At the r2SCAN+rVV10 level, Si71H29 glass (at.%, 2.253 g/cc) (remark: a learned potential made the glass) shows a Young's modulus of 91.0 GPa, an average coordination number of 4.00, a mean bond length of 2.325 Å, an energy of formation ΔEf of 0.240 eV atom⁻¹ and a scalar pressure of 5.1 GPa.
At the r2SCAN with HSE06's shift level, amorphous Si52Al37Ca11 oxide (remark: a learned potential made the glass) shows a calculated optical band gap Eg from the Tauc plot of 6.64 eV and an index of refraction at 633 nm of 1.550.
According to a learned potential, amorphous Sb23Si12Se65 has a density (d) of 4.422 g/cc and an atomic density of 32.20 atoms/nm³.
According to r2SCAN with HSE06's shift, Ge35Te44Se21 glass (remark: a learned potential made the glass; this method failed a lab check: Tauc gap, between like materials) has a calculated optical band gap Eg from the Tauc plot of 0.638 eV.
At the r2SCAN+rVV10 level, amorphous Si86Zr14 oxynitride with 56% N (remark: a learned potential made the glass) shows a mass per unit volume of 3.175 g/cc, a Young's modulus of 158 GPa, an average cation coordination of 4.19, a mean bond length of 1.779 Å and an energy of formation ΔEf of -1.90 eV atom⁻¹.
According to HSE06, (SiO2)0.734(Ta2O5)0.196(Sc2O3)0.07 glass (remark: a learned potential made the glass) has a calculated band gap Eg including band-tail states of 5.12 eV.
At the r2SCAN+rVV10 level, (In2O3)0.425(Ga2O3)0.345(SnO2)0.23 glass (remark: a learned potential made the glass) shows a mass per unit volume of 6.359 g/cc, a Young's modulus of 118 GPa, an average cation coordination of 5.33, a mean bond length of 2.056 Å and an energy of formation ΔEf of -1.87 eV atom⁻¹.
According to r2SCAN with HSE06's shift, amorphous Si72H28 at 1.887 g/cm³ (remark: a learned potential made the glass; this method failed a lab check: refractive index) has an index of refraction at 633 nm of 3.414.
At the r2SCAN with HSE06's shift level, amorphous B46H29C15N10 at 1.851 g/cm³ (remark: a learned potential made the glass; this method failed a lab check: refractive index) shows an index of refraction at 633 nm of 2.455.
At the r2SCAN level, glassy Fe60Ta10Zr10Si20 (at.%) (remark: a learned potential made the glass) shows a mass per unit volume of 8.115 g/cc, an average coordination number of 12.3, a mean bond length of 2.676 Å and an energy of formation ΔEf of -0.113 eV atom⁻¹.
According to r2SCAN with HSE06's shift, amorphous Al43B23Na22Si12 oxide (remark: a learned potential made the glass) has a calculated optical band gap Eg from the Tauc plot of 6.01 eV and an index of refraction at 633 nm of 1.539.
According to r2SCAN, (SiO2)0.734(B2O3)0.203(Al2O3)0.063 glass (remark: a learned potential made the glass) has a total dielectric constant (electronic + ionic) of 3.87.
According to r2SCAN with HSE06's shift, amorphous Si58Al32P10 oxide (remark: a learned potential made the glass) has a calculated optical band gap Eg from the Tauc plot of 6.81 eV and an index of refraction at 633 nm of 1.515.
According to r2SCAN with HSE06's shift, Ge34As26Se40 glass (remark: a learned potential made the glass; this method failed a lab check: Tauc gap, between like materials) has a calculated optical band gap Eg from the Tauc plot of 0.988 eV.
At the r2SCAN+rVV10 level, Ge48S52 glass (remark: a learned potential made the glass) shows a mass per unit volume of 3.570 g/cc, a Young's modulus of 32.1 GPa, an average coordination number of 2.93, a mean bond length of 2.347 Å and an energy of formation ΔEf of -0.182 eV atom⁻¹.
At the r2SCAN level, amorphous Si23Ge6Sb6Te65 (remark: a learned potential made the glass) shows a total dielectric constant (electronic + ionic) of 14.5.